DFT results

Q: What does r²SCAN give for Ti<sub>3</sub>Co<sub>3</sub>SiGe<sub>2</sub> [P-6]?
A: The N(E) within ~0.4 eV of E<sub>F</sub> is 0.616 states/eV per atom, the near-E<sub>F</sub> spin polarization is 3.68 % and the maximum site-projected spin moment is 0.641 Bohr magnetons.

Q: What does PET-OMat-S (machine-learned potential) give for the (11-20) surface of NiFe [P-6m2] (4.9 Å slab)?
A: The E<sub>surf</sub> is 2.4 J/m².

Task: estimate the HSE06@PBE result for the (110) surface of GaAs (12.2 Å slab).
Answer: calculated E<sub>g</sub> 1.5 eV
Experiment gives bulk GaAs (cubic, F-43m) a band gap of 1.42 eV (direct).

Task: estimate the GGA-PBEsol result for K2HfF6 [C2/c].
Answer: avg. distance from Hf to its 8 NNs 2.111 angstrom

Task: estimate the GGA-PBE result for a sheet of CrSiTe3 [R-3] (2 layers).
Answer: conduction band minimum below the vacuum level 4.5 eV

Q: What does r²SCAN give for a neutral carbon-on-silicon antisite in NbSiC<sub>2</sub> [P6<sub>3</sub>mc] (32-site supercell, all Δμ = 0 relative to the elemental phases)?
A: The formation energy E<sub>f</sub> is 4.4 eV.

Task: estimate the GGA-PBE result for a strontium-for-barium substitution in Ba<sub>2</sub>TiPbO<sub>6</sub> [Fm-3m] (1 in every 6 substituted).
Answer: calculated largest gap near E<sub>F</sub> 1.577 eV and calculated energy of the lowest unoccupied state relative to the highest occupied state 1.577 eV

Task: estimate the PBEsol+D3 result for the (001) surface of gray tin (Sn) (hydrogen-terminated film, 6.5 Å thick).
Answer: conduction band minimum below the vacuum level 3.9 eV

Q: What does r2SCAN+rVV10 give for the (10-10) surface of Ni<sub>6</sub>AuCu<sub>2</sub>Sn<sub>3</sub> [P-3m1] (7.3 Å slab)?
A: The N(E) within ~0.2 eV of E<sub>F</sub> is 0.663 states/eV per atom.

Task: estimate the GGA-PBEsol result for Ge<sub>2</sub>Si<sub>5</sub> [R3m].
Answer: unit cell dimension a 3.886 angstrom and lattice parameter c 66.61 angstrom

Task: estimate the r²SCAN result for zinc-blende BeS [F-43m].
Answer: average volume per atom 14 Å^3/atom

Task: estimate the MS2 result for a neutral vacancy on the tantalum sublattice in TaWC [P3m1] (27-site supercell, all Δμ = 0 relative to the elemental phases) (remark: doubtful: it includes the strain energy of another functional's geometry).
Answer: formation energy E<sub>f</sub> 4.6 eV